Task: estimate the revPBE+D3(BJ) result for CdMgS4Zn2 [P3m1, No. 156].
Answer: hole mass (harmonic mean over directions) 0.666 m_e

Task: estimate the r2SCAN result for CaSrHf2O6 [Amm2].
Answer: hole mass (harmonic mean over directions) 1.284 m_e